Simulation summary

HSE06 on r2SCAN geometries gives a Zn atom (bonded to 4 O; 2.81 Å from the defect) at an O vacancy (charge +2; the missing O was bonded to 2 In and 1 Ga; nearest metals In at 2.6 Å, In at 2.6 Å, Zn at 2.8 Å, In at 2.9 Å and Ga at 3.1 Å) in non-crystalline InGaZnO₄ formed by cooling at 270 kelvin per picosecond (remark: such values missed their lab check; a learned potential made the glass) a nuclear quadrupole coupling constant C_Q of ⁶⁷Zn of 23.4 MHz.